Computed values

Calculations on CaZn₂O₃ (space group Pmn2₁, no. 31) with r²SCAN yield a volume of 12.7 Å³ per atom.